[DFT-r2SCAN] trigonal BaFeSeO6 (space group P312), lattice parameters set to BaFeTeO6 values: mean distance to the nearest neighbour = 1.949 Å, mean distance from the Se site to its 6 nearest neighbours = 1.840 Å